{"formula": "Ga2 Mg2 S2 Se3", "sg": "P-3m1, #164", "case": "two-dimensional crystal, 2L", "xc": "HSE06+D3", "electron band mass [m₀]": 0.15}
{"formula": "Ca3 Mg1 Mo4 O16", "sg": "C2, #5", "xc": "TM", "remark": "doubtful", "electron band mass [m₀]": 4.70}
{"formula": "LiAuBr2", "sg": "R-3m", "xc": "vdW-DF2", "electron band mass [m₀]": 0.41}
{"formula": "HgGeSe", "sg": "Pmn21", "xc": "r2SCAN meta-GGA", "remark": "doubtful: it relaxed to a cell whose proportions differ from the given one's by over 8%", "electron band mass [m₀]": 0.26}